Simulation summary

antipolar orthorhombic (Pbca) Hf0.5Zr0.5O2 with Se on 1.56% of the anion sites, stress-free, one quasi-random Hf16Zr16O63Se cell; r2SCAN+rVV10; effective coordination number of Se 3.6; mean bond length of selenium atoms 2.533 angstrom